Computed values

Calculations on Ca on Ga's site next to Ti on Ga's site in beta-Ga2O3 in C2/m with PBE0 yield an association energy (positive = bound) for Ca_Ga[0] + Ti_Ga[+] ⇌ (Ca_Ga-Ti_Ga)[+] of 0.42 eV and an association energy (positive = bound) for Ca_Ga[−] + Ti_Ga[+] ⇌ (Ca_Ga-Ti_Ga)[0] of 0.70 eV.
Calculations on the vacancy–cadmium complex (V_N–Cd_Ga) in GaN with DFT-r2SCAN yield an association energy (positive = bound) for Cd_Ga[0] + V_N[2+] ⇌ (Cd_Ga-V_N)[2+] of 1.81 eV and an association energy (positive = bound) for Cd_Ga[−] + V_N[+] ⇌ (Cd_Ga-V_N)[0] of 1.82 eV.